Calculated properties

[DFT (PBEsol)] MgCN2 in P6_3/mmc, +6.75% shear strain between [1-100] and [0001]: calculated lowest direct bandgap = 4.034 eV
[DFT-LDA] ZrTi2Ni3Si3 in P3m1, on the lattice of ZrTi2Pt3Si3: calculated lowest direct bandgap = 0.936 eV